Simulation summary

crystal & case & method & remark & result \\
\hline
(2×1) phase of H-covered Si(001) & reaction GaCl3(g) + H* → GaCl2* + HCl(g) (exchange with a surface group; the two bonds swap partners) at a surface Ge atom next to Ge, slab model with a 2.36 nm² lateral cell & r²SCAN+rVV10 & not checked against measurements & E$_{ads}$ of the unreacted molecule (negative = bound) -0.72 eV; E(separated products) − E(separated reactants) 0.04 eV; energy change from separated reactants to products still adsorbed on the surface -0.35 eV; E$_{des}$ of the gaseous product 0.39 eV \\
hydroxylated α-cristobalite SiO$_{2}$(101) with 4.9 single silanols per nm² & reaction O-H* + SiMe2(NMe2)2 → O-SiMe2(NMe2)* + HNMe2 (first ligand exchange), slab model with a 1.63 nm² lateral cell & RPBE//r²SCAN+rVV10 & not checked against measurements & E$_{ads}$ of the unreacted molecule (negative = bound) 0.14 eV; E(separated products) − E(separated reactants) -0.61 eV; energy of the separated products relative to the separated reactants, at the best site found -0.79 eV \\
H-terminated Si(111) (one H per surface Si atom) & etch step (*Si)SiF3 + HCl(g) → *SiH + SiClF3(g) (HCl breaking the last Si-Si back bond), simulation box with 1.15 nm² in-plane area & r²SCAN+rVV10 & not checked against measurements & adsorption energy ΔE$_{ads}$ of the unreacted species (more negative = more strongly bound) -0.19 eV; net energy change from isolated reactants to isolated products -0.68 eV; relative energy of the adsorbed product state (separated reactants = 0) -0.86 eV; desorption energy of the gas-phase product 0.18 eV \\
beta-Si$_{3}$N$_{4}$ (0001) surface, 6.0 NH$_{2}$/nm² + 6.0 NH/nm² & reaction N-H* + Ru(EtCp)(dmpd) → N-Ru(EtCp)* + Hdmpd (first ligand exchange; dmpd = 2,4-dimethylpentadienyl), slab model with a 1.50 nm² lateral cell & RPBE//r²SCAN+rVV10 & not checked against measurements & E$_{ads}$ of the unreacted molecule (negative = bound) 0.30 eV; E(separated products) − E(separated reactants) 1.54 eV; energy of the separated products relative to the separated reactants, at the best site found 1.40 eV; energy change from separated reactants to products still adsorbed on the surface 2.68 eV; E$_{des}$ of the gaseous product -1.14 eV \\
otherwise H-terminated Ge(001)-(2×1) & reaction SiH3CH3(g) → SiH3* + CH3* (dissociative adsorption) at the two atoms of one dimer (bare Ge and bare Ge), slab model with a 2.56 nm² lateral cell & HSE06-D3(BJ)//r²SCAN+rVV10 & not checked against measurements & E$_{ads}$ of the unreacted molecule (negative = bound) -0.61 eV; reaction energy from separated reactants to product -1.70 eV \\
H-covered 4H-SiC(000-1) & reaction NH3(g) + H* → NH2* + H2(g) (exchange with a surface group; the two bonds swap partners) at a surface C atom, 0.98 nm² cell & HSE06-D3(BJ)//r²SCAN+rVV10 & not checked against measurements & E$_{ads}$ of the unreacted molecule (negative = bound) -0.16 eV; E(separated products) − E(separated reactants) 1.27 eV; energy change from separated reactants to products still adsorbed on the surface 1.21 eV; E$_{des}$ of the gaseous product 0.07 eV \\
fluorinated ($\bar{1}$11)-oriented slab of monoclinic HfO$_{2}$ with 18.3 × 10¹⁴ fluorine atoms per cm² & etch step *HfF4 + HCl(g) → *HfF4-Cl + H (on 1 O) (HCl splitting its H-Cl bond), starting geometry around one Hf atom: Hf-O bonds of 1.96, 1.98, 2.22 Å, Hf-F bonds of 2.01, 2.05, 2.14, 2.34 Å, in a cell of 1.31 nm² & ωB97M-V//r²SCAN+rVV10 & not checked against measurements; the surface is metastable, as it has a lower form & adsorption energy E$_{ads}$ prior to reaction, with negative values for exothermic adsorption -0.36 eV; reaction energy relative to the separated reactants 0.69 eV \\